Computed values

We ran RPBE on the ordered Ga<sub>0.2</sub>Al<sub>0.8</sub>As (100) surface (Imm2) (t<sub>film</sub> = 4.1 Å) (remark: doubtful: it includes the strain energy of another functional's geometry) and found that its surface energy γ is 0.49 J/m2. We ran CHGNet 0.3.0 (machine-learned potential) on the LuYO<sub>3</sub> (11-20) surface (P3m1) (t<sub>film</sub> = 3.6 Å) and found that its surface energy γ is 1.03 J/m2. We ran bond-order (force field) on the (110) surface of zinc-blende GaAs (F-43m) (10.0 Å film) and found that its surface energy γ is 1.09 J/m2. Experimentally, it has a surface energy of 0.76 J/m² (single crystal, (110) face, double cantilever beam). We ran PET-OMAD-S (machine-learned potential) on the ordered Hf<sub>0.5</sub>Zr<sub>0.5</sub>N (110) surface (P4/mmm) (t<sub>film</sub> = 6.9 Å) and found that its surface energy γ is 1.41 J/m2. When the (110) surface of AlSb (F-43m) (8.7 Å film) is calculated with GGA-PBEsol, the surface energy γ is 0.62 J/m2. When the NiPdSi<sub>2</sub> (100) surface (P2<sub>1</sub>) (t<sub>film</sub> = 13.5 Å) is calculated with GGA-PBEsol, the surface energy γ is 1.10 J/m2. We ran PET-OMat-S (machine-learned potential) on the (111) surface of Ba2Si (Fm-3m) (4.6 Å film) and found that its surface energy γ is 0.28 J/m2. When the (110) surface of orthorhombic tridymite (SiO2) (C2221) (13.1 Å film) is calculated with MACE-MPA-0 (machine-learned potential), the surface energy γ is 1.69 J/m2. In experiments on SiO2 (amorphous), the mean surface energy is 0.259 J/m² (296 K, surface in air, HF solution calorimetry). When the ordered PbSe<sub>0.6</sub>Te<sub>0.4</sub> (110) surface (C2/m) (t<sub>film</sub> = 8.3 Å) is calculated with rSCAN (remark: doubtful: it includes the strain energy of another functional's geometry), the surface energy γ is 0.37 J/m2. We ran GGA-PBEsol on the tetragonal SrHfO<sub>3</sub> (100) surface (I4/mcm) (t<sub>film</sub> = 8.6 Å) and found that its surface energy γ is 1.34 J/m2. When the D03 Mg<sub>3</sub>La (110) surface (t<sub>film</sub> = 10.5 Å) is calculated with r²SCAN (remark: doubtful: it includes the strain energy of another functional's geometry), the surface energy γ is 0.92 J/m2. We ran DFT-LDA on the (0001) surface of hcp Ru (P63/mmc) (10.7 Å film) and found that its surface energy γ is 3.22 J/m2. When the B2 NiAl (110) surface (Pm-3m) (t<sub>film</sub> = 10.2 Å) is calculated with revPBE (remark: doubtful: it includes the strain energy of another functional's geometry), the surface energy γ is 1.45 J/m2. We ran PET-OMAD-S (machine-learned potential) on the (001) surface of ZrB12 (Fm-3m) (7.4 Å film) and found that its surface energy γ is 3.57 J/m2. We ran PET-OMAD-S (machine-learned potential) on the TaVH (010) surface (Cm) (t<sub>film</sub> = 4.8 Å) and found that its surface energy γ is 2.49 J/m2. When the TaMoCN (11-20) surface (P-6m2) (t<sub>film</sub> = 10.8 Å) is calculated with PET-OMAD-S (machine-learned potential), the surface energy γ is 1.50 J/m2.